First-principles data

formula & space group & case & method & remark & highest-frequency Γ mode without LO–TO splitting [cm⁻¹] \\
\hline
Br3 Mg3 P1 & Pm & - & GGA-PBEsol & without LO-TO splitting & 429 \\
Ga1 In1 Te3 & Cmc2_1 & - & PET-MAD-S 1.6+D3(BJ) (machine-learned potential) & without LO-TO splitting & 228 \\
Br2 Fr2 K2 O1 & I4/mmm & cell parameters taken from Fr2K2OI2 & GGA-PBEsol & without LO-TO splitting & 270 \\
KHgInBr6 & P312 & - & GGA-PBEsol & without LO-TO splitting & 180 \\
Ba1 N4 Si2 Zn1 & I-4 & - & PET-MAD-S 1.6 (machine-learned potential) & without LO-TO splitting & 933 \\
Cd1 Cu2 Ge1 Se1 Te3 & Cm & (001) plane strained biaxially by +1.5%, remaining dimensions unchanged & MACE-MPA-0 (machine-learned potential) & without LO-TO splitting & 201 \\
Be1 Se3 Te2 Zn4 & Imm2 & - & GGA-PBEsol & without LO-TO splitting & 481 \\
Ag1 Pd4 Y1 & F-43m & - & GGA-PBEsol & without LO-TO splitting & 308 \\